Calculated properties

DFT (r2SCAN) gives Li2MgSnS4 (P2/m) a calculated min. direct gap of 1.169 eV.